Calculated properties

the gas-phase dissociative ionization e⁻ + BCpMe2 → BMe2 + Cp⁺ + 2 e⁻
functional: PBE0-D3(BJ)//ωB97X-D3(BJ)
remark: not checked against measurements
thermochemical threshold energy at 0 K: 11.78 eV

bare α-Al2O3(0001), band of the antisymmetric Al-O stretch of O bonded to three Al and Mo (2 modes per cell) at the reacting site after the step MoCl5 → MoCl4* + Cl*, 1.4 nm² cell
functional: rev-vdW-DF2
remark: the product may have lower forms
mean length of the stretching bonds: 1.847 Å

elementary step Ta(NH)I3* → Ta(HI)NI2* on the N termination of ε-TaN(10-11)
functional: harmonic transition-state theory on rev-vdW-DF2
remark: this method missed its lab check on barriers; a pose with a barely broken bond is lower; the path's real top is probably higher; only an estimate, as no saddle converged
log10 of the forward rate constant in s⁻¹ (200 °C): 7.2
log10 of the forward rate constant in s⁻¹ (300 °C): 8.3
log10 of the forward rate constant in s⁻¹ (400 °C): 9.1

initially unpassivated GaAs(110) with bromine adsorbed to an areal density of 1.5 atoms/nm², reaction Br(g) → Br(surface), simulation cell with a 1.35 nm² cross-section parallel to the surface
functional: rev-vdW-DF2//r2SCAN+rVV10
remark: r2SCAN+rVV10 missed its lab check on metals
mean reaction energy (from zero up to this coverage): -2.57 eV

amorphous In2O3, O atom (neighbours In at 2.12 Å (which has 6 O), In at 2.13 Å (5 O), In at 2.17 Å (6 O), In at 2.17 Å (6 O)), defect-free, quenched sample 6, 1 eV broadening, energy scale calibrated to ZnO's measured peak
functional: LAK with a full core hole on r2SCAN geometries
remark: not checked against measurements; a learned potential made the glass
peak cross-section of the O K-edge absorption (1st of 3 peaks): 1.15 Mb
peak cross-section of the O K-edge absorption (2nd of 3 peaks): 0.66 Mb
peak cross-section of the O K-edge absorption (3rd of 3 peaks): 0.71 Mb

surface dissociation step SiF2I* + * → SiFI* + F* on Co/Si-terminated CoSi2(110)
functional: harmonic transition-state theory on RPBE//rev-vdW-DF2
log10 of the forward rate constant in s⁻¹ (200 °C): 3.2
log10 of the forward rate constant in s⁻¹ (300 °C): 4.9
log10 of the forward rate constant in s⁻¹ (400 °C): 6.1
log10 of the backward rate constant in s⁻¹ (300 °C, per site at unit coverages): 9.5

vitreous GeS2, reaction Ge-S + HCl → Ge-Cl + H-S of one molecule with one Ge-S bond, for the bond with the lowest-lying transition state identified
functional: PBE0-D3(BJ) on r2SCAN+rVV10 geometries
remark: barely checked against measurements; a learned potential made the glass; probably about 0.2 eV too low, to judge by coupled cluster on molecules; the molecule may have easier ways to react; the attacked bond doesn't fully break
activation barrier (from the molecule's lowest state beside the bond): 0.11 eV

an As dangling bond (backed by three Ga) with O in place of the As near the interface of HfO2 on GaAs(110), 1.1 Å into the GaAs from interface 2, the lower (110) face of GaAs against HfO2
functional: r2SCAN
remark: one site in one model; the defect moves or rebonds away from this site; includes a wider rearrangement of the stack; the same calculation in HSE06 missed its lab check
transition level above valence band of GaAs (0/-2): 0.38 eV

(101) surface of α-cristobalite SiO2 with a single-silanol density of 4.9 nm⁻², surface O atom (bonded to Si, and to Si of the adsorbate; 0.1 Å above the adsorbate-free surface's top heavy atom) beside the adsorbed product of the step O-SiHCl2* + NH3 → O-SiHCl(NH2)* + HCl (earlier: SiHCl3 binds at O-H and loses Cl as HCl), surface coverage 0.61 nm⁻²
functional: r2SCAN ΔSCF on r2SCAN+rVV10 geometries
remark: its lab check passed, but had no case like this; the product may have lower forms
core-level O 1s binding energy (from the vacuum level of the adsorbate-free surface, calibrated to one measured line): 538.25 eV
core-level O 1s binding-energy shift (relative to the substrate's own line): 0.28 eV
initial-state part of the O 1s shift (relative to the substrate's own line): 0.20 eV
final-state (screening) part of the O 1s shift (relative to the substrate's own line): 0.08 eV

zinc-blende CdS (space group F-43m), interstitial Pd
functional: HSE06
remark: a lower state may be missing; less sure for a partly filled d or f shell; this method missed its lab check
transition level above valence band (+1/0): 0.94 eV
transition level below conduction band (+1/0): 1.17 eV

gallium nitride (GaN), P_N-P_N, charge +1, spin 1/2, about Cs symmetry, nucleus: Ga with 2 N at 1.87 Å and 2 P at 2.23 Å, 2.23 Å from the atom with the most spin
functional: HSE06
remark: this charge is never the stable one; the isotropic part lacks core polarization
principal ⁶⁹Ga hyperfine value (smallest in size): -18.4 MHz
principal ⁶⁹Ga hyperfine value (middle in size): -97.8 MHz
principal ⁶⁹Ga hyperfine value (largest in size): -102 MHz

reaction Mo(acac)3* + O* → Mo(CH3C(O)CC(CH3)O)(acac)2* + OH* on Mo(110) precovered with 6.8 O per nm², 1.75 nm² cell, acac: acetylacetonate
functional: RPBE//rev-vdW-DF2
remark: close to its periodic image, so may depend on the cell's size; the clean surface's cell may differ in width
energy of the transition state less that on the clean surface, both relative to the gas: 2.82 eV

amorphous multicomponent oxide with In, Ga and Zn cations in a mole ratio of 3:1:2, H atom (of a hydroxyl; nearest O at 0.965 and 2.83 Å; its O has Zn at 2.14 Å (which has 4 O), In at 2.22 Å (6 O), Zn at 2.23 Å (5 O)) at interstitial H (charge -1; as a hydroxyl; nearest metals Ga at 2.6 Å, In at 2.7 Å, In at 2.7 Å, Zn at 2.8 Å and Zn at 2.8 Å)
functional: LAK on r2SCAN geometries
remark: such values missed their lab check, which had only other elements; a learned potential made the glass; metals trap two of the electrons, and in HSE06 such forms are almost never as stable as charge +1; includes a lasting rearrangement of the glass
quadrupole coupling C_Q of ²H: 0.300 MHz
field-gradient asymmetry η: 0.02

clean (110)-oriented In0.5Ga0.5As surface, N atom (bonded to 2 C and Si, and to In of the surface) of intact adsorbed SiMe2(NMe2)2, surface coverage 0.69 nm⁻²
functional: HSE06 ΔSCF on r2SCAN+rVV10 geometries
remark: its lab check passed, but had no case like this; the alloy is an ordered stand-in
core-level N 1s binding energy (from the vacuum level of the adsorbate-free surface, calibrated to one measured line): 404.06 eV

zb-ZnS(110) with one H2S per outermost Zn, 1/3 dissociated into SH + H, O atom (in HO2; bonded to H and O; donating an H bond to S) of reacted O3 (split into HO2 (with H from the slab, on S) and HOS (with SH from the slab, on Zn)), surface coverage 0.82 nm⁻²
functional: r2SCAN on r2SCAN+rVV10 geometries
remark: the surface is metastable, as it has a lower form; other products may be lower; less sure, as electrons probably drifted into a level that the hole pulls down
Bader charge of O (with the core hole, counting its charge): -0.40 e
adsorbate's gain of Bader electrons with the core hole (which overstates the charge transfer): 0.50

amorphous In-Zn oxide (In:Zn = 1:2), O atom (bonded to 3 In and 1 Zn; 3.77 Å from the defect) at an O vacancy with two H 4.1 and 4.2 Å away (charge 0; as two H on metals; the missing O was bonded to 4 In; the metals nearest to the vacant site are In at 2.3 Å, In at 2.6 Å, In at 2.6 Å, In at 2.8 Å and Zn at 3.0 Å)
functional: HSE06 on r2SCAN geometries
remark: such values missed their lab check; a learned potential made the glass
quadrupole coupling C_Q of ¹⁷O: 2.40 MHz